Computed values

We ran HSE06 with spin-orbit coupling on Cu1 Ga1 Se4 Sn1 (I-4) and found that its minimum direct gap minus fundamental gap from HSE06 with spin-orbit coupling is 0.00 eV and its spin–orbit lowering of the HSE06 gap Eg is 0.10 eV.